Computed values

single Au atom adsorbed on Cu(110) at a biaxial strain of −3% | r2SCAN+rVV10 | adatom–Cu bond length (shortest) at the lowest-barrier diffusion transition state 2.43 Å | height above the topmost atom of the clean surface at the saddle point of the lowest-barrier hop 1.40 Å | q_Bader(TS), lowest-barrier hop -0.39 e | Hirshfeld spin moment (absolute value) of the diffusing adatom at the top of the lowest hopping barrier 0.00 μB